Simulation summary

tantalum niobium silicide (Ta$_2$NbSi$_6$) (C222), (001) plane strained biaxially by +3% / DFT (LDA) / DOS within ~0.2 eV of E$_F$: 0.348 states/eV per atom
Hf3Nb2N5 (R-3m) / DFT (r2SCAN) / DOS within ~0.2 eV of E$_F$: 0.341 states/eV per atom
B2 RuTa (Pm-3m) / PBEsol+SOC / DOS within ~0.2 eV of E$_F$: 1.491 states/eV per atom / mean carrier speed at the Fermi energy: 3.369 10⁵ m/s
Mg-Li compound MgLi$_2$ (Fd$\bar{3}$m) / DFT (PBEsol) / DOS within ~0.2 eV of E$_F$: 0.522 states/eV per atom